[r²SCAN] Sn4GeSi7 (Cm), -2% uniaxial strain along [010]: electronic density of states near the Fermi level (within about 0.4 eV) = 0.130 states/eV per atom, strain energy per atom = 3.244 meV per atom, uniaxial stress (tension positive) = -1.891 GPa
[SCAN] Ga4B2N3P3 (P3m1): electronic density of states near the Fermi level (within about 0.4 eV) = 0.140 states/eV per atom
[SCAN] triclinic W2NbAl9 (P-1, no. 2): electronic density of states near the Fermi level (within about 0.4 eV) = 0.240 states/eV per atom
[GGA-PBE] orthorhombic RbFe2S3 (Cmcm, no. 63): electronic density of states near the Fermi level (within about 0.4 eV) = 0.630 states/eV per atom, spin polarization P close to the Fermi level = -9.22 %, highest spin moment of any atom = 0.351 μB
[GGA-PBEsol] orthorhombic ordered TiSi0.875Ge0.125 (Fmmm, no. 69): electronic density of states near the Fermi level (within about 0.4 eV) = 0.600 states/eV per atom
[GGA-PBE] hexagonal Ge3As4 (P63, no. 173): electronic density of states near the Fermi level (within about 0.4 eV) = 0.146 states/eV per atom
[GGA-PBE] tetragonal HfZr2NbO8 (I-4, no. 82), -2% uniaxial strain along [001] (remark: doubtful): electronic density of states near the Fermi level (within about 0.4 eV) = 0.327 states/eV per atom
[vdW-DF2] W3SnSe5Te3 (Pm), -3% uniaxial strain along [010]: electronic density of states near the Fermi level (within about 0.4 eV) = 0.279 states/eV per atom
[GGA-PBE] monoclinic MoRuN2 (C2/c, no. 15) (remark: doubtful: the cells may differ in a second way, such as a distortion that only some of them made, so their differences needn't come from the stated change): electronic density of states near the Fermi level (within about 0.4 eV) = 0.680 states/eV per atom, ΔE vs. Cmc21 order = 18.22 meV per atom
[r²SCAN] cubic SnSTe (F-43m, no. 216): electronic density of states near the Fermi level (within about 0.4 eV) = 0.262 states/eV per atom
[GGA-PBEsol] orthorhombic CoPt3Ni2Cu6 (Pmm2, no. 25), -1.2% biaxial strain in the (100) plane: electronic density of states near the Fermi level (within about 0.4 eV) = 0.822 states/eV per atom, spin polarization P close to the Fermi level = -23.01 %, highest spin moment of any atom = 1.596 μB, strain energy per atom = 3.536 meV per atom, average in-plane normal stress (+ tensile, − compressive) = -3.583 GPa
[LDA] monoclinic ordered PtS0.25SeTe0.75 (Pm, no. 6), +3.6% shear strain between [010] and [001] (remark: doubtful): electronic density of states near the Fermi level (within about 0.4 eV) = 0.310 states/eV per atom
[GGA-PBEsol] monoclinic La4PdNiO8 (C2/m, no. 12) (remark: not the ground state): electronic density of states near the Fermi level (within about 0.4 eV) = 0.197 states/eV per atom, spin polarization P close to the Fermi level = -17.72 %, highest spin moment of any atom = 0.924 μB
[r²SCAN] Na8InHg3Pb4 (P-6m2), +1.5% biaxial strain in the (0001) plane: electronic density of states near the Fermi level (within about 0.4 eV) = 0.273 states/eV per atom
[GGA-PBE] rhombohedral Ta3V8W (R3m, no. 160), -1.2% biaxial strain in the (0001) plane: electronic density of states near the Fermi level (within about 0.4 eV) = 0.809 states/eV per atom, strain energy per atom = 3.604 meV per atom, average in-plane normal stress (+ tensile, − compressive) = -3.487 GPa
[rSCAN] tetragonal CoNi4Si10 (I4/m, no. 87), +3% shear strain between [001] and [100]: electronic density of states near the Fermi level (within about 0.4 eV) = 0.205 states/eV per atom
[r2SCAN+SOC] monoclinic ordered Ta0.5Nb0.5C (Cm, no. 8): electronic density of states near the Fermi level (within about 0.4 eV) = 0.315 states/eV per atom
[RPBE] monoclinic RuCoNi2Si8 (P2/m, no. 10): electronic density of states near the Fermi level (within about 0.4 eV) = 0.289 states/eV per atom
[GGA-PBE] orthorhombic ordered Hf0.25Zr0.25Ti0.5Se2 (Pmm2, no. 25), +1% biaxial strain in the (001) plane (remark: doubtful: the average over energy may be far from the value at the Fermi level itself, and can even change the other way): electronic density of states near the Fermi level (within about 0.4 eV) = 0.331 states/eV per atom
[rev-vdW-DF2] Mo3SnS8 (Imm2): electronic density of states near the Fermi level (within about 0.4 eV) = 0.224 states/eV per atom
[GGA-PBEsol] Lu2CoRu5B4 (Cmmm), +2% biaxial strain in the (010) plane, other dimensions held: electronic density of states near the Fermi level (within about 0.4 eV) = 0.685 states/eV per atom, strain energy per atom = 16.02 meV per atom, average in-plane normal stress (+ tensile, − compressive) = 10.05 GPa
[GGA-PBEsol] orthorhombic ordered SnW0.5Mo0.5Se4 (Imm2, no. 44), +2.4% uniaxial strain along [001]: electronic density of states near the Fermi level (within about 0.4 eV) = 0.261 states/eV per atom
[PBE+U] monoclinic ordered NbW0.5Mo0.5O4 (C2/m, no. 12): electronic density of states near the Fermi level (within about 0.4 eV) = 0.325 states/eV per atom, spin polarization P close to the Fermi level = -36.62 %, highest spin moment of any atom = 2.105 μB
[r2SCAN+D3(BJ)] orthorhombic NbMo3S8 (Pmm2, no. 25), -1.2% biaxial strain in the (010) plane: electronic density of states near the Fermi level (within about 0.4 eV) = 0.229 states/eV per atom, strain energy per atom = 4.832 meV per atom, average in-plane normal stress (+ tensile, − compressive) = -3.422 GPa
[GGA-PBEsol] cubic MoAl12 (Im-3, no. 204), -1% uniaxial strain along [111]: electronic density of states near the Fermi level (within about 0.4 eV) = 0.318 states/eV per atom, strain energy per atom = 0.674 meV per atom, uniaxial stress (tension positive) = -1.325 GPa
[GGA-PBEsol] Hf2Ag (Cmcm): electronic density of states near the Fermi level (within about 0.4 eV) = 0.970 states/eV per atom, ΔE vs. I4/mmm order = 183.7 meV per atom
[GGA-PBEsol] rhombohedral Hf2WSiO8 (R3m, no. 160) (remark: doubtful: a missing or small moment may come from starting with too little spin, or none): electronic density of states near the Fermi level (within about 0.4 eV) = 0.370 states/eV per atom
[AM05] monoclinic Ti3TaSi8 (Cm, no. 8), +3.6% uniaxial strain along [010], other dimensions held: electronic density of states near the Fermi level (within about 0.4 eV) = 0.349 states/eV per atom
[r²SCAN] WMoN2 (Cc), +1.5% biaxial strain in the (010) plane, other dimensions held: electronic density of states near the Fermi level (within about 0.4 eV) = 0.321 states/eV per atom, strain energy per atom = 12.15 meV per atom, average in-plane normal stress (+ tensile, − compressive) = 12.62 GPa
[AM05] tetragonal VSi5C6 (P-4m2, no. 115), +2.25% uniaxial strain along [001]: electronic density of states near the Fermi level (within about 0.4 eV) = 0.216 states/eV per atom
[WC] hexagonal Mg2Pt (P6222, no. 180), -1% biaxial strain in the (10-10) plane: electronic density of states near the Fermi level (within about 0.4 eV) = 0.332 states/eV per atom
[GFN1-xTB (tight binding)] rhombohedral ordered Si3.5Ge0.5C3 (R3m, no. 160), at 2 GPa: electronic density of states near the Fermi level (within about 0.4 eV) = 0.179 states/eV per atom